Computed values

We ran r2SCAN+rVV10 on rescaled rev-vdW-DF2 geometries on inward diffusion of N at the Si/Ti-terminated C54-TiSi2(131) surface (axes a < b < c, the most weakly bound atom of an adsorbed layer of 5.4 N atoms/nm² (4 per cell), with the others left on the surface, from its most stable site up to 2.15 Å deep to that 2.15 to 4.3 Å deep) (remark: not checked against measurements; metastable, as a structure with a displaced host atom lies lower) and found that its overall barrier (without zero-point energy) is 2.15 eV. We ran BEEF-vdW on rescaled rev-vdW-DF2 geometries on outward hopping of F at the Al termination of Al$_{3}$Ti(110) (1.4 F atoms/nm², from the lowest-energy site at a depth of 2.15–5 Å to the lowest-energy site within 2.15 Å below the surface) (remark: not checked against measurements) and found that its overall barrier (without zero-point energy) is 0.00 eV.